Compound; Symmetry; Case; Method; Remark; Configurational energy (R3m ordering taken as zero) [meV per atom]
RaSrSTe; P2/m, no. 10; Pm-type order, 67% pairs of dissimilar atoms; r2SCAN+SOC; doubtful: it includes the strain energy of another functional's geometry; 40.09